YNiHfN₃ in Imm2 by DFT-r2SCAN -> mass per unit volume 8.93 g cm⁻³, cohesive energy E_c 6.27 eV/atom, electronic density of states at the Fermi level N(E_F) 0.017 per eV per atom
ScOsO4 in I41md by DFT-r2SCAN -> modulus of rigidity (G) 87 GPa, elastic modulus 230 GPa
ammonium copper trifluoride in Fdd2 by DFT-HSE06 -> HSE06-calculated average altermagnetic (AM) splitting of opposite-spin bands 0.050 eV
Co3Sn2 in Pnma by DFT-r2SCAN -> mass per unit volume 8.99 g cm⁻³, ΔE vs. competing phases 97 meV/atom, cohesive energy E_c 4.04 eV/atom, electronic density of states at the Fermi level N(E_F) 0.63 per eV per atom
YPSe₃ in Pc by r2SCAN+rVV10 -> ΔE_f -1.11 eV/atom
aluminum vanadate in I4̄ by DFT-HSE06 -> calculated smallest direct band-gap energy E_g,dir 5.19 eV
CoHfSnO₆ in Pna2₁ by r2SCAN+U+rVV10 -> cell volume per atom 10.7 Å³ per atom
ScNi₅ in P6/mmm by DFT-r2SCAN -> magnetization M 0.32 μ_B/atom